DFT results

With PET-OMAD-S (machine-learned potential), we obtain for monoclinic WO₃ in P2₁/c, No. 14 (+2.4% shear, axes [010] and [100]) (remark: doubtful: the cells may differ in a second way, such as a distortion that only some of them made, so their differences needn't come from the stated change) an energy difference ΔE with respect to the unstrained lattice of 3.508 meV/atom and a shear stress component of 1.415 GPa.
Calculations on monoclinic HfPtS₄ in P2/m, No. 10 (biaxially strained by +1.2% in the (100) plane) with rev-vdW-DF2 yield an energy difference ΔE with respect to the unstrained lattice of 2.400 meV/atom and an average in-plane stress (tensile positive) of 1.669 GPa.